diamond cubic Si, substitutional Mn impurity (MnSi), charge 0, spin 3/2, about C3v symmetry, nucleus: Si with 4 Si at 2.36 to 2.37 Å, 5.94 Å from the atom with the most spin, mean of 6 alike by HSE06 (remark: may be spin-contaminated; the isotropic part lacks core polarization) → smallest-magnitude principal value of the ²⁹Si hyperfine tensor 1.94 MHz, ²⁹Si hyperfine parameter A_2 (principal values ordered by magnitude) 2.03 MHz, ²⁹Si A-tensor eigenvalue of greatest magnitude 5.20 MHz